Calculated properties

At the r2SCAN+rVV10 level, the etch reaction AlF3(s) + H2(g) → AlHF2(g) + HF(g) of AlF₃ (bulk) (R-3c) shows an overall reaction energy, normalised to the number of atoms removed of 5.05 eV.
According to ωB97M-V//r2SCAN+rVV10, the reaction Al* + 3 F* + 2 H(Me2amd)(g) → Al vacancy + AlF(Me2amd)2(g) + 2 HF(g) (Me2amd = N,N'-dimethylacetamidinate) at a top Al atom (originally bonded to 3 O and 3 F) on fluorinated α-Al2O3(0001), with 15.3 F per nm² (1.37 nm² cell) (remark: r2SCAN+rVV10 missed its lab check on which materials etch) has an overall reaction energy, normalised to the number of atoms removed of 4.89 eV.